At the HSE06 on r²SCAN+rVV10 geometries level, P21/c HfO2 with 6.25% of the cations replaced by Mg, charge-balanced by O vacancies at 3.12% site concentration (epitaxially strained to the (001) plane of the polar phase at -2% biaxial strain, in its own lowest-energy orientation, single Hf30Mg2O62 SQS) (remark: not checked against measurements) shows a calculated bandgap (counting any defect levels) of 5.5 eV.
At the DFT-PBEsol level, Ba-doped polar orthorhombic ZrO2 (Pca2₁) with Ba on 6.25% of cation sites and charge-compensating vacancies on 3.12% of O sites (epitaxially strained to the (001) plane of the polar phase at +2% biaxial strain, in its own lowest-energy orientation, single Zr30Ba2O62 SQS) (remark: not checked against measurements) shows a calculated bandgap (counting any defect levels) of 3.6 eV.
At the DFT-HSE06 level, P42/nmc tetragonal Hf0.75Zr0.25O2, Gd on 6.25% of cation sites, compensating O vacancies on 1.56% of O sites (σ = 0, single SQS configuration, Hf23Zr7Gd2O63) (remark: not checked against measurements; 4f levels left out) shows a calculated bandgap (counting any defect levels) of 5.8 eV.
According to DD-PBE0 on r²SCAN+rVV10 geometries, TiO2 in the rutile structure with Ti partially replaced by Sc and W (2 and 1, respectively, in 16 formula units) (lowest-energy config. found, stress = 0, SG Cm) (remark: not checked against measurements; the rutile cell can't hold a distortion that may lower it) has a calculated bandgap of 3.1 eV.